DFT results

WC run on trigonal Ag₃In [P-3m1], +2.4% equibiaxial strain in (0001) finished: DOS within ~0.2 eV of E_F = 0.292 states/eV per atom
r2SCAN run on rock-salt TiN [Fm-3m] finished: DOS within ~0.2 eV of E_F = 0.414 states/eV per atom, Fermi-surface average of v_F = 7.202 10⁵ m/s, G_H = 204.3 GPa, polycrystalline Young's modulus (Hill) = 499.6 GPa, elastic constant C11 = 626.9 GPa, elastic constant C12 = 137.0 GPa [experiment: shear modulus = 192 GPa (cubic), Young's modulus = 440 GPa, C11 = 625 GPa (cubic), C12 = 165 GPa (cubic)]
PBEsol run on V5CN4 [R-3m], -1% biaxial strain in the (11-20) plane finished: DOS within ~0.2 eV of E_F = 0.716 states/eV per atom, strain-induced change in total energy = 3.497 meV atom⁻¹, mean in-plane stress σ_∥ (positive = tensile) = -6.674 GPa
PBEsol run on VSiC2 [P3m1], on the lattice of WSiC2 finished: DOS within ~0.2 eV of E_F = 0.322 states/eV per atom
LDA run on NaLaVO4 [I4mm], +1.8% shear strain between [001] and [100] finished: DOS within ~0.2 eV of E_F = 0.502 states/eV per atom, degree of spin polarisation around E_F = 83.63 %, largest local magnetic moment (spin contribution) = 0.650 μB
PBE run on orthorhombic TiTaAl₂ [Pmmm] finished: DOS within ~0.2 eV of E_F = 0.611 states/eV per atom, Fermi-surface average of v_F = 4.224 10⁵ m/s
RPBE run on orthorhombic Ga₄As₃Bi [Pmm2], +1.5% equibiaxial strain in (001) finished: DOS within ~0.2 eV of E_F = 0.010 states/eV per atom
PBE run on L12 Ni3Mn [Pm-3m] finished: DOS within ~0.2 eV of E_F = 1.045 states/eV per atom, degree of spin polarisation around E_F = 10.39 %, largest local magnetic moment (spin contribution) = 3.032 μB [experiment: ordered moment = 3.15 μB (for Mn, atomically ordered alloy, approximate value)]
PBEsol run on trigonal Si₃Ge₂Sn [P3m1], +1% uniaxial deformation along [1-100] finished: DOS within ~0.2 eV of E_F = 0.077 states/eV per atom
LDA run on half-Heusler NiTiSb, constrained to the NiMnSb lattice finished: DOS within ~0.2 eV of E_F = 1.180 states/eV per atom, Fermi-surface average of v_F = 2.373 10⁵ m/s, largest local magnetic moment (spin contribution) = 0.000 μB
PBE run on monoclinic PtNi₃GeSi₃ [Pm] finished: DOS within ~0.2 eV of E_F = 0.332 states/eV per atom, G_H = 71.14 GPa, polycrystalline Young's modulus (Hill) = 185.6 GPa
PBEsol run on tetragonal SrZn₂Ge₂ [I4/mmm] finished: DOS within ~0.2 eV of E_F = 0.230 states/eV per atom
PBE run on orthorhombic ZrMoSiGe [Pmmm] finished: DOS within ~0.2 eV of E_F = 0.570 states/eV per atom, Fermi-surface average of v_F = 5.344 10⁵ m/s
LDA run on trigonal In₂PSb [P3m1], +0.5% equibiaxial strain in (0001) finished: DOS within ~0.2 eV of E_F = 0.058 states/eV per atom, strain-induced change in total energy = 0.493 meV atom⁻¹, mean in-plane stress σ_∥ (positive = tensile) = 0.554 GPa
LAK run on trigonal CoPdCu [P-3m1], -0.75% equibiaxial strain in (0001) finished: DOS within ~0.2 eV of E_F = 0.648 states/eV per atom, degree of spin polarisation around E_F = -57.25 %, largest local magnetic moment (spin contribution) = 2.089 μB
PW91 run on rock-salt InN [Fm-3m] (remark: doubtful) finished: DOS within ~0.2 eV of E_F = 0.018 states/eV per atom